DFT results

The etch step *GaF2 + *N + HF(g) + H2O(g) → *GaF2-F + *N-H + H2O(g), where F is shared with Ga (HF splitting its H-F bond over GaF2 and N, with H2O as the proton's relay) on GaN(0001) with F at three quarters of a monolayer relative to the top Ga layer (A = 1.05 nm² per surface cell) was studied in rev-vdW-DF2//r2SCAN+rVV10 (remark: not checked against measurements; the polar slab has an unscreened field), where its ΔE_co-ads of the two molecules prior to reaction (negative means binding) equals -2.77 eV.